Task: estimate the vdW-DF3-opt2 result for lanthanum oxide iodide (LaOI) (#129).
Answer: ΔEf -2.93 eV atom⁻¹

Q: What does r²SCAN+U give for K2Co2O5 (#15)?
A: The ΔEf is -1.22 eV atom⁻¹.